Simulation summary

An O atom (in C2H6GaO; bonded to H and Ga, and to Ga of the surface) of the adsorbed product of the step O-GaEt2* + H2O → O-GaEt(OH)* + C2H6 (earlier: GaEt3 binds at O-H and loses Et as C2H6) on amorphous InGaZnO4 with a surface OH density of 6.9 nm⁻² (coverage 0.86 per nm²) was studied in PBEsol ΔSCF on r²SCAN+rVV10 geometries (remark: not checked against measurements; one small patch, and a learned potential made the glass; the surface is metastable, as it has a lower form; the product may have lower forms), where its shift in O 1s core ionisation energy relative to oxygen attached to 2 H in H2O gas equals -2.31 eV.